According to isotropic Eliashberg theory in r²SCAN, CuScTiBSe2 (No. 156) (spin-orbit: if heavy) has a r2SCAN superconducting transition temperature from isotropic Eliashberg theory including any spin-orbit correction of 0.1 K.
According to Eliashberg theory (on r²SCAN's linear response, with PBEsol's spin-orbit correction), MgIr3O8 (No. 65) (spin-orbit: if heavy) has a r2SCAN superconducting transition temperature from isotropic Eliashberg theory including any spin-orbit correction of 0.0 K, an anisotropic Eliashberg Tc with the r2SCAN functional (incl. SOC correction, if any) of 0.0 K, a λ_e-ph of 0.25, an ω_ln of 46.0 meV, a Sommerfeld constant from r2SCAN with any spin-orbit coupling correction included of 16.44 mJ/(mol K²) and a r2SCAN λ⟨ω²⟩ with spin-orbit correction where applied of 832 meV².
At the isotropic Eliashberg theory in r²SCAN level, ScCoB2 (No. 63) (spin-orbit: if heavy) shows a r2SCAN superconducting transition temperature from isotropic Eliashberg theory including any spin-orbit correction of 0.0 K.
According to isotropic Eliashberg theory in r²SCAN, Ti4NbC3N2 (No. 12) has a r2SCAN superconducting transition temperature from isotropic Eliashberg theory including any spin-orbit correction of 3.8 K.
According to isotropic Eliashberg theory in r²SCAN, C49 titanium disilicide (spin-orbit: if heavy) has a r2SCAN superconducting transition temperature from isotropic Eliashberg theory including any spin-orbit correction of 0.0 K.
At the isotropic Eliashberg theory in r²SCAN level, Cu4Ge (I4/m) shows a r2SCAN superconducting transition temperature from isotropic Eliashberg theory including any spin-orbit correction of 0.0 K.
At the Eliashberg theory (on r²SCAN's linear response, with PBEsol's spin-orbit correction) level, TaWB2 (No. 119) (spin-orbit: if heavy) shows a r2SCAN superconducting transition temperature from isotropic Eliashberg theory including any spin-orbit correction of 0.7 K, an anisotropic Eliashberg Tc with the r2SCAN functional (incl. SOC correction, if any) of 0.8 K, a λ_e-ph of 0.42, an ω_ln of 27.1 meV, a Sommerfeld constant from r2SCAN with any spin-orbit coupling correction included of 3.86 mJ/(mol K²) and an intrinsic London penetration depth from r²SCAN, with any correction for spin-orbit coupling of 48 nm.
At the Eliashberg theory (on r²SCAN's linear response, with PBEsol's spin-orbit correction) level, La2Sc2Sb3Te (No. 166) (spin-orbit: if heavy) shows a r2SCAN superconducting transition temperature from isotropic Eliashberg theory including any spin-orbit correction of 0.0 K, an anisotropic Eliashberg Tc with the r2SCAN functional (incl. SOC correction, if any) of 0.0 K, an electron-phonon coupling strength from r²SCAN with any correction for spin-orbit interaction of 0.19, a r2SCAN logarithmically averaged phonon energy ħω_log, with the spin-orbit coupling correction if any of 13.4 meV, a Sommerfeld constant from r2SCAN with any spin-orbit coupling correction included of 6.51 mJ/(mol K²) and a product λ⟨ω²⟩ of EPC constant and mean square phonon frequency of 47 meV².
At the isotropic Eliashberg theory in r²SCAN level, Ti4VC5 (I4/m) (spin-orbit: if heavy) shows a r2SCAN superconducting transition temperature from isotropic Eliashberg theory including any spin-orbit correction of 1.5 K.
At the isotropic Eliashberg theory in r²SCAN level, CaF2-type cobalt disilicide (spin-orbit: if heavy) shows a r2SCAN superconducting transition temperature from isotropic Eliashberg theory including any spin-orbit correction of 0.4 K.
According to Eliashberg theory (on r²SCAN's linear response, with PBEsol's spin-orbit correction), TiPd5Au2 (P4/mmm) (spin-orbit: if heavy) has a r2SCAN superconducting transition temperature from isotropic Eliashberg theory including any spin-orbit correction of 0.0 K, an anisotropic Eliashberg Tc with the r2SCAN functional (incl. SOC correction, if any) of 0.0 K, an electron-phonon coupling strength from r²SCAN with any correction for spin-orbit interaction of 0.21, a r2SCAN logarithmically averaged phonon energy ħω_log, with the spin-orbit coupling correction if any of 13.0 meV, a Sommerfeld constant from r2SCAN with any spin-orbit coupling correction included of 11.30 mJ/(mol K²) and a product λ⟨ω²⟩ of EPC constant and mean square phonon frequency of 53 meV².
At the isotropic Eliashberg theory in r²SCAN level, hexagonal close-packed titanium shows a r2SCAN superconducting transition temperature from isotropic Eliashberg theory including any spin-orbit correction of 2.1 K.